Pr4RuAg (F-43m) by r2SCAN+rVV10 => formation energy -0.19 eV per atom
Cu2ZnSiTeS3 (Cm) by HSE06+D3 => formation energy -0.54 eV per atom
Li5Ni3Sn2O10 (P1) by r2SCAN+U => formation energy -1.81 eV per atom
In2SnBi (P4mm) by r2SCAN+rVV10 => formation energy 0.10 eV per atom
Ba2SnSb3 (No. 6) by r2SCAN+rVV10 => formation energy -0.81 eV per atom
La4Mg3Ni2 (No. 10) by r2SCAN+rVV10 => formation energy -0.19 eV per atom
La2CuSi2 (No. 12) by r2SCAN => formation energy -0.66 eV per atom
Ca7VMo8O32 (No. 1) by r2SCANh => formation energy -2.66 eV per atom
NiGa14AlO24 (No. 1) by HSEsol => formation energy -2.06 eV per atom
BaLaZnTe3 (No. 62) by r2SCAN+rVV10 => formation energy -1.45 eV per atom
HfMoSi (No. 62) by r2SCAN+rVV10 => formation energy -0.75 eV per atom
Zr48CrSi15 (No. 1) by LDA => formation energy -0.55 eV per atom